Within r²SCAN+rVV10 with HSE06 band edges, the Sr_W defect in 2H-tungsten disulphide in P6₃/mmc (using elemental reference phases for the atomic chemical potentials) (remark: not converged with the cell's size; a lower state may be missing; not checked against measurements) is found to have a defect formation energy at mid-gap of 3.50 eV and a most stable charge state with the Fermi level at midgap of -1 e.